Calculated properties

CrCoSi (space group Pnma), (101) surface, ending in CrSi over Cr / r²SCAN / work function Φ: 4.3 eV
kiddcreekite (Cu6SnWS8), tin antisite on the copper site / HSE06 (remark: further charges may be stable) / (+1/0) level relative to the valence band maximum: 1.56 eV / (+1/0) level's depth below the conduction band minimum: 0.05 eV
magnesium monoxide, boron–gallium defect pair (B(Mg)–Ga(Mg)) / PBE0 (remark: B_Mg–Ga_Mg(-2) has rearranged away from the named sites) / (0/-2) level relative to the valence band maximum: 6.20 eV
Ca2Ir3O8 (space group R-3m), (01-12) surface, ending in O over O and Ca / r²SCAN / work function Φ: 5.0 eV